Computed values

Compound; System; Method; Remark; Result
reaction Rh(cod)(Cp)* + H* → Rh(cod)* + CpH* on Rh(100); cod: 1,5-cyclooctadiene; harmonic transition-state theory on rev-vdW-DF2; "this method missed its lab check on barriers; the path may rise further; only an estimate, as no saddle converged"; "200 °C forward rate constant per site at unit coverages, log10(k/s⁻¹) 10.1; 300 °C forward rate constant per site at unit coverages, log10(k/s⁻¹) 10.4; 400 °C forward rate constant per site at unit coverages, log10(k/s⁻¹) 10.6; log10(k_rev/s⁻¹) at 300 °C, per site at unit coverages -4.0"
surface reaction CF(ad) → C(ad) + F(ad) on Ru(0001) with coadsorbed oxygen at 3.9 atoms/nm²; surface cell area 1.02 nm²; harmonic transition-state theory on optB88-vdW//rev-vdW-DF2; the same calculation in rev-vdW-DF2 missed its lab check on clean surfaces' barriers; "log10 of the rate constant of the forward reaction in s⁻¹ at 200 °C 1.2; log10 of the rate constant of the forward reaction in s⁻¹ at 300 °C 3.3; log10 of the rate constant of the forward reaction in s⁻¹ at 400 °C 4.7; log10(k_rev/s⁻¹) at 300 °C, per site at unit coverages 1.6"
the reaction CCO* → C2* + O* on Ir(100); -; harmonic transition-state theory on rev-vdW-DF2; this method missed its lab check on barriers; "log10 of the rate constant of the forward reaction in s⁻¹ at 200 °C -14.0; log10 of the rate constant of the forward reaction in s⁻¹ at 300 °C -9.5; log10 of the rate constant of the forward reaction in s⁻¹ at 400 °C -6.3; log10(k_rev/s⁻¹) at 300 °C, per site at unit coverages -0.3"
decomposition of surface-bound H2O to surface-bound OH and H on Mo(110) with 12.5 coadsorbed CO per nm²; surface cell area 1.12 nm²; harmonic transition-state theory on r2SCAN+rVV10//rev-vdW-DF2; the same calculation in rev-vdW-DF2 missed its lab check on clean surfaces' barriers; "log10 of the rate constant of the forward reaction in s⁻¹ at 200 °C 7.3; log10 of the rate constant of the forward reaction in s⁻¹ at 300 °C 8.4; log10 of the rate constant of the forward reaction in s⁻¹ at 400 °C 9.2; log10(k_rev/s⁻¹) at 300 °C, per site at unit coverages -3.4"